HSE06 run on Hg3CdSe4 [I-42m, tetragonal] finished: calculated energy band gap = 0.23 eV
PBEsol run on rock-salt LaSe, (100) face finished: work function Φ = 2.52 eV
G0W0@r2SCAN (with r2SCAN's spin-orbit coupling added) run on MgZnSn2As4 [I-4, tetragonal] finished: calculated min. direct gap (G0W0, incl. SOC) = 0.95 eV, calculated G0W0+SOC direct–fundamental gap difference = 0.00 eV
r²SCAN run on Zr3Si [P42/n, tetragonal], (100) face finished: work function Φ = 3.49 eV
r2SCAN+rVV10 run on In2GeTe4 [I-4, tetragonal] finished: mass per unit volume = 5.33 g/cm3, formation energy with respect to competing phases = 111 meV per atom, cohesive energy per atom = 2.98 eV atom⁻¹
r²SCAN run on Cr3IrN [Pm-3m, cubic], (100) face finished: surface formation energy = 2.02 J/m²
r²SCAN run on Gd3YO6 [R-3, rhombohedral], (21-34) face finished: VBM depth below vacuum = 4.53 eV
r²SCAN run on Mn4FeGa [Cm, monoclinic] finished: heat of formation = -0.08 eV atom⁻¹